r2SCAN+U+rVV10 predicts that CuAg5Br12 (P-1, No. 2) has a minimum Cu–Br interatomic distance of 2.42 Å and a minimum Ag–Br interatomic distance of 2.58 Å.

r2SCAN+U predicts that MnPo2O6 (P21/c) has a minimum Mn–O interatomic distance of 1.89 Å and a minimum Po–O interatomic distance of 2.04 Å.

r2SCAN gives RaPdSe2O6 (C2/c, No. 15) a minimum Se–O interatomic distance of 1.68 Å, a minimum Pd–O interatomic distance of 2.01 Å and a minimum Ra–O interatomic distance of 2.80 Å.

r2SCAN+rVV10 gives PmK3Sb2Te6 (C2/m, No. 12) a minimum Sb–Te interatomic distance of 3.09 Å, a minimum Pm–Te interatomic distance of 3.16 Å and a minimum K–Te interatomic distance of 3.46 Å.